Calculated properties

HSE06 hybrid DFT predicts that Ga2Co2Ir2FeHf (P-4m2) (remark: doubtful: it includes the strain energy of another functional's geometry) has a heat of formation of -0.61 eV per atom.
DFT (PBEsol) gives NiCo6Fe2Sc3 (R-3m) (remark: doubtful) a net spin moment of 0.81 Bohr magnetons per atom.
HISS+SOC predicts that Ba2Lu2O5 (P4/mmm) has an elastic constant C33 of 143.2 GPa, an elastic constant C44 of 42.99 GPa and a ν_H of 0.380.
DFT (PBEsol) predicts that alpha-YSF (P4/nmm) has an elastic constant C33 of 186.0 GPa, an elastic constant C44 of 59.09 GPa, a ν_H of 0.273, a longitudinal sound velocity v_l (polycrystalline) of 6.341 km/s, a shear sound speed (polycrystalline) of 3.545 km/s and a Debye temperature from elastic constants of 468.6 K.
EAM (force field) gives AgAu6Ti (C2/m) an arithmetic mean of the Voigt and Reuss shear moduli of 27.98 GPa, a polycrystalline Young's modulus (Hill) of 78.97 GPa, a ν_H of 0.411, a longitudinal sound velocity v_l (polycrystalline) of 3.386 km/s, a shear sound speed (polycrystalline) of 1.315 km/s and a Debye temperature from elastic constants of 172.1 K.
SG4 predicts that Ag3PSe4 (P-43m) has a ν_H of 0.415, a longitudinal sound velocity v_l (polycrystalline) of 3.493 km/s, a shear sound speed (polycrystalline) of 1.333 km/s and a Debye temperature from elastic constants of 155.4 K.
SCAN gives NaZr2Cl6 (P-31m) (remark: doubtful: it includes the strain energy of another functional's geometry) a heat of formation of -1.89 eV per atom.
r2SCAN meta-GGA predicts that Ru6AgCo (P2/m) has a mean bond length between the Ru site and its 12 nearest neighbours of 2.682 Å.
rVV10 predicts that C4H3ClN2 (P21/c) has a cell volume per atom of 11.4 Å³/atom.
MACE-MPA-0 (machine-learned potential) predicts that PbMg7 (P-6m2) has a B_0 of 37 GPa.
PET-OMAD-S (machine-learned potential) predicts that Sn2Be2P3Sb (C2) has a cell volume per atom of 21.2 Å³/atom.
r2SCAN meta-GGA predicts that Al3Ni3PtCo (Amm2) has a heat of formation of -0.49 eV per atom.
DFT (PBEsol) gives Zn2MgO3 (P3m1) (under uniaxial strain of +1.2% in the [11-20] direction) an energy relative to the unstrained structure of 0.655 meV/atom and a uniaxial stress (+ tensile, − compressive) of 1.407 GPa.
sX-LDA predicts that MoAs2 (Cmc21) (+2% biaxial strain in the (001) plane) has an average DOS within approximately ±0.2 eV of the Fermi level of 0.122 states/eV per atom.
r2SCAN meta-GGA predicts that Au3Si (Pm-3m) has a cell volume per atom of 17.1 Å³/atom.
DFT (PBEsol) gives ordered Cs1.5K1.5As (R-3m) a cell volume per atom of 49.2 Å³/atom.
DFT (PBEsol) predicts that CoV5 (Cmmm) has an a-axis lattice constant of 2.928 Å, a lattice parameter b of 12.24 Å, a cell parameter along the c axis of 4.124 Å, a D_calc of 7.049 g/cm3 and an avg. NN distance r_NN of 2.489 Å.
r2SCAN meta-GGA predicts that GaCoFeRu (P-42m) has a heat of formation of -0.24 eV per atom.
DFT (PBEsol) gives CeLaCd3Pb3 (P-4m2) (+2.4% biaxial strain in the (100) plane) a cell volume per atom of 26.6 Å³/atom.
r2SCAN meta-GGA gives Ba2Zr2O5 (P4/mmm) an elastic constant C44 of 68.36 GPa, a ν_H of 0.227, a longitudinal sound velocity v_l (polycrystalline) of 6.039 km/s, a shear sound speed (polycrystalline) of 3.587 km/s and a Debye temperature from elastic constants of 466.3 K.
HSE06 hybrid DFT gives Cu4Nb (R-3m) a calculated band gap E_g of 0.00 eV.
r²SCAN+D3(BJ) predicts that As8Te3 (R-3m) (at a pressure of 2 GPa) has an a-axis lattice constant of 3.865 Å, a cell parameter along the c axis of 58.77 Å, a D_calc of 6.434 g/cm3, an avg. NN distance r_NN of 2.665 Å, a d_min(As–first shell) of 2.549 Å and a d_max from As to its first coordination shell of 2.926 Å.
r2SCAN meta-GGA gives Pb3SiO (Pm-3m) an a-axis lattice constant of 4.964 Å, a D_calc of 9.035 g/cm3 and an avg. NN distance r_NN of 2.688 Å.
HSE06 hybrid DFT predicts that MoNi5 (P-62m) (at 20 GPa) has a calculated band gap E_g of 0.00 eV.